DFT results

| crystal | functional | remark | result |
|---|---|---|---|
| a single Zn adatom at a B step (with a triangular microfacet) of Au(111) | transition-state theory on RPBE with r2SCAN+rVV10's prefactor | the same calculation in r2SCAN+rVV10 missed its lab check on barriers | jump rate per path over the step edge to the lower terrace at 25 °C 4.5e+10 s⁻¹; jump rate per path over the step edge to the lower terrace at 100 °C 1e+11 s⁻¹ |
| adsorbed Al monomer at a type-B step (triangular microfacet) on Ag(111) | transition-state theory on RPBE with r2SCAN+rVV10's prefactor | the same calculation in r2SCAN+rVV10 missed its lab check on barriers; the adatom is metastable, as it's lower once it enters or rearranges the surface | jump rate per path over the step edge to the lower terrace at 25 °C 7.1e+06 s⁻¹; jump rate per path over the step edge to the lower terrace at 100 °C 9.7e+07 s⁻¹; jump rate per path over the step edge to the lower terrace at 250 °C 1.9e+09 s⁻¹; jump rate per path over the step edge to the lower terrace at 400 °C 1e+10 s⁻¹ |
| lone Ti adatom at a square-microfaceted A step on Cu(111) | transition-state theory on r2SCAN+rVV10 | this method missed its lab check on barriers; the adatom is metastable, as it's lower once it enters or rearranges the surface | jump rate per path over the step edge to the lower terrace at 25 °C 0.0015 s⁻¹; jump rate per path over the step edge to the lower terrace at 100 °C 1.5 s⁻¹; jump rate per path over the step edge to the lower terrace at 250 °C 4300 s⁻¹; jump rate per path over the step edge to the lower terrace at 400 °C 350000 s⁻¹ |
| lone In adatom at a square-microfaceted A step on Co(0001) | transition-state theory on r2SCAN+rVV10 with RPBE's prefactor | this method missed its lab check on barriers | jump rate per path over the step edge to the lower terrace at 25 °C 120000 s⁻¹; jump rate per path over the step edge to the lower terrace at 100 °C 2.5e+06 s⁻¹; jump rate per path over the step edge to the lower terrace at 250 °C 8.3e+07 s⁻¹; jump rate per path over the step edge to the lower terrace at 400 °C 5.8e+08 s⁻¹ |
| single Ni adatom at a close-packed step on Ni(100) | transition-state theory on RPBE | the same calculation in r2SCAN+rVV10 missed its lab check on barriers | jump rate per path over the step edge to the lower terrace at 25 °C 0.00016 s⁻¹; jump rate per path over the step edge to the lower terrace at 100 °C 0.32 s⁻¹; jump rate per path over the step edge to the lower terrace at 250 °C 1800 s⁻¹; jump rate per path over the step edge to the lower terrace at 400 °C 220000 s⁻¹ |
| single Ir adatom at an Co-substituted B-type step of Ir(111), with every second edge atom replaced by Co | transition-state theory on PBEsol | the same calculation in r2SCAN+rVV10 missed its lab check on barriers; the adatom is metastable, as it's lower once it enters or rearranges the surface; the added element's arrangement is assumed | jump rate per path over the step edge to the lower terrace at 25 °C 28 s⁻¹; jump rate per path over the step edge to the lower terrace at 100 °C 4200 s⁻¹; jump rate per path over the step edge to the lower terrace at 250 °C 1.3e+06 s⁻¹; jump rate per path over the step edge to the lower terrace at 400 °C 3e+07 s⁻¹ |